First-principles data

amorphous As₂Se₃ network, one triplet O2 molecule, bottleneck geometry for a single cell: centre to nearest atom of the empty glass 2.22 Å, shortest guest–glass separation O···As 2.83 Å | rev-vdW-DF2 on r2SCAN+rVV10 geometries (remark: not checked against measurements; a learned potential made the glass; the search can miss sites where the gas takes an electron or reacts; what the saddle joins is unconfirmed; one of the path's saddles is unconfirmed, so the barrier may be too low; the top is approximate, as no saddle converged) | permeation barrier (highest point on the lowest-barrier path through the glass, relative to the free gas) 0.34 eV | migration energy Em (deepest site to the peak of the lowest-barrier path across the glass) 0.52 eV
Ga vacancy near the interface of Si₃N₄ on polar Al₀.₂₅Ga₀.₇₅N, 5.8 Å deep in Al₀.₂₅Ga₀.₇₅N, measured from interface 1 (metal-polar (0001) face of Al₀.₂₅Ga₀.₇₅N against Si₃N₄), 4 N neighbours | HSE06 (remark: one site in one model; the defect moves or rebonds away from this site) | net spin magnetic moment in charge state +3 0.00 Bohr magnetons | nearest N–N spacing across the vacancy for q = +3 1.27 angstrom
iridium monosilicide in #62, interstitial Pd diffusion, lattice parameters b < a < c | r2SCAN (remark: not checked against measurements) | Em along [010] 1.54 eV | migration barrier in all three dimensions 2.20 eV | formation energy of the highest transition state for Pd migration, referenced to bulk Pd 3.38 eV | E_int − E_min, with E_int for the true interstitial and E_min for the lowest-energy form, on a host site 0.60 eV | Em for the direct interstitial mechanism, solute never residing on a host site 1.36 eV
CoSi2 in Fm-3m, Cr on Co's site | RPBE on r2SCAN geometries (remark: not checked against measurements) | dissolution energy of Cr with elemental bulk Cr and Co as reference states 2.29 eV
SiO2 on Si3N4, Si atom (bonded to 4 N at 1.71 to 1.84 Å; 3.1 Å from the defect's centre; 6.9 Å into the amorphous Si3N4 from the other interface) at an N vacancy (charge -2; spin moment 1 μB; 4.6 Å into the amorphous Si3N4 from the interface) in a stack | PBEsol ΔSCF on HSE06 geometries (remark: atoms' shifts narrowly missed their lab check; one small model of the interface; atoms move off their sites; the frozen core made Si's shifts 12% too large in test molecules) | Si 2p ΔBE, initial-state part (with defect minus without, same atom) -1.18 eV | ΔEB^final(Si 2p), screening term only, vs. the same atom without the defect -0.07 eV
polar o-HfO₂ co-doped on the cation sublattice with Ba (6.25%) and Ta (12.5%), unstressed, disorder represented by a single Hf₂₆Ta₄Ba₂O₆₄ quasirandom cell | PBEsol (remark: not checked against measurements) | one third of the trace of the optical dielectric tensor 5.29
otherwise clean InP(111)A 2×2 surface, reaction H2(g) + CH3* → H* + CH4(g) (exchange with a surface group; the molecule's H atom bonds to the surface group's C atom, and the rest of the molecule stays on the surface) at a surface In atom, neighbouring P site occupied by H, cell area 1.80 nm² | rev-vdW-DF2//r2SCAN+rVV10 (remark: not checked against measurements) | pre-reaction adsorption energy, negative when bound -0.05 eV | reaction energy ΔE, separated reactants → separated products -0.38 eV | reaction energy from separated reactants to adsorbed products, before desorption -0.51 eV | energy of desorption of the gaseous product 0.13 eV
hafnium oxide in #29, N_O–Mg_Hf complex, charge state +3, 3-fold coordinated O site, C1 symmetry | PBEsol at r2SCAN's lattice | average N–O bond length over 2 bonds to the defect N 1.272 angstrom
a-In-Zn-O (cation ratio In:Zn = 5:1), In atom (with a share of the trapped electrons; neighbours O at 2.09, 2.11, 2.16 and 2.19 Å; nearest metal Zn at 2.98 Å; 2.12 Å from the defect) at an O vacancy (charge 0; the missing O was bonded to 3 In and 1 Zn; nearest metals In at 2.1 Å, Zn at 2.1 Å, In at 2.1 Å, In at 2.4 Å and In at 3.8 Å) | LAK on r2SCAN geometries (remark: such values missed their lab check, which had only other elements; a learned potential made the glass; it may ionize in a larger cell) | ¹¹⁵In NMR quadrupolar coupling parameter C_Q 149 MHz | electric field gradient asymmetry parameter 0.67
gas-phase dissociative electron attachment e⁻ + BMe2(OtBu) → BMe2⁻ + OtBu | CCSD(T)//ωB97X-D3(BJ) (remark: not checked against measurements) | thermochemical threshold Eth(0 K) 5.69 eV
bare (-111) surface of monoclinic ZrO₂, surface Zr atom (bonded to 6 O, and to N of the adsorbate; 0.8 Å below the adsorbate-free surface's top heavy atom; one of 2 alike) beside intact adsorbed SiH2(NHtBu)2, surface coverage 0.75 nm⁻² | PBEsol ΔSCF on r2SCAN+rVV10 geometries (remark: its lab check passed, but had no case like this; less sure for a transition metal in a compound) | Zr 3d5/2 chemical shift referenced to the substrate's own Zr 3d5/2 line -0.08 eV
interstitial H in amorphous In-Ga-Mg-O with an In:Ga:Mg atomic ratio of 1:1:1, sample #4 (154 atoms), Fermi level at the CBM, relative to ½H₂ | HSE06 (relaxed in HSE06) (remark: a learned potential made the glass; not checked against measurements) | lowest defect formation energy over all sites, charge state +1 -0.76 eV | E_form at the most stable site (q = -1, hydride only for q = -1) 0.35 eV | minimum E_form over sites (q = -1, hydroxyl next to 2 trapped electrons) -0.36 eV